Simulation summary

[revPBE] Ni3Ag3Bi2 (space group Pm): density of states within about 0.2 eV of the Fermi level = 0.553 states/eV per atom
[vdW-DF-cx] Sb₃GaP₄ (space group Cm, No. 8), cell parameters taken from In₃GaP₄: density of states within about 0.2 eV of the Fermi level = 0.412 states/eV per atom
[r²SCAN] Al₂SrSi₂ (space group P3̄m1, No. 164): density of states within about 0.2 eV of the Fermi level = 0.088 states/eV per atom
[PBE] Ni₃RuGeSi₃ (space group Pm, No. 6): density of states within about 0.2 eV of the Fermi level = 0.239 states/eV per atom